Formula	Case	Functional	Remark	Result
vacuum-separated HfO2 (-101) slab containing 8 cation layers and constructed from the monoclinic structure (space group P21/c)	with 1 × (O replaced by NH) on each face per 35 Å² cell	HSE06 on r2SCAN+rVV10 geometries	not checked against measurements	surface energy (mean of both faces, relative to the crystal and free NH3 and H2O at 0 K) 1.88 J/m²; energy relative to the bulk monoclinic (P21/c) phase and free NH3 and H2O at 0 K 507.5 meV per cation; energy change from the bare film (per O replaced by NH, taking up NH3 and giving off H2O, negative if favorable) 0.883 eV
a free-standing (111) film of 5 cation layers cut from monoclinic (P21/c) ZrO2	1×2 cell, bare	r2SCAN+rVV10	not checked against measurements	surface energy (mean of both faces) 1.56 J/m²; energy relative to the bulk monoclinic (P21/c) phase 482.2 meV per cation; magnitude of the difference between its faces' vacuum levels 0.00 eV
vacuum-separated Hf0.5Zr0.5O2 (100) slab containing 6 cation layers and constructed from the monoclinic structure (space group P21/c)	Hf and Zr in alternate planes, with 2 HF taken up on each face per 27 Å² cell	HSE06 on r2SCAN+rVV10 geometries	not checked against measurements	surface energy (mean of both faces, relative to the crystal and free HF at 0 K) -0.72 J/m²; energy relative to the bulk monoclinic (P21/c) phase and free HF at 0 K -206.5 meV per cation; energy change from the bare film (per HF taken up, negative if favorable) -2.088 eV